Calculations on layered hexagonal AlN co-doped with 8.33 cat% Mg and 8.33 cat% Hf, held flat (ε_xx = ε_yy = -3% referred to the wurtzite phase's (0001) plane, one SQS realization, Al40Mg4Hf4N48) with DFT-LDA (remark: not checked against measurements) yield a lattice constant a of 3.060 angstrom and a c-axis lattice constant of 4.599 angstrom.

Calculations on a near-interfacial V_O center in the Al2O3 (amorphous)/β-Ga2O3(-201) stack (6.0 Å into β-Ga2O3 from interface 1, site bonded to 4 Ga) with r²SCAN (remark: one site in one model; the same calculation in HSE06 missed its lab check) yield a (+2/0) defect level above E_V of β-Ga2O3 of 2.28 eV.